With RPBE ΔSCF on r2SCAN+rVV10 geometries, we obtain for a surface Ru atom (bonded to 9 Ru, and to F of the adsorbate; level with the adsorbate-free surface's top heavy atom; one of 9 alike) beside reacted SF6 (split into F3S (on Ru) and 3 × F (on Ru)) on clean Ru(0001) surface (coverage 0.99 per nm²) (remark: its lab check passed, but had no case like this; other products may be lower) a BE(Ru 3d5/2) relative to the Fermi edge with single-line experimental calibration of 279.75 eV and an EB(Ru 3d5/2) − EB(substrate Ru 3d5/2) of -0.25 eV.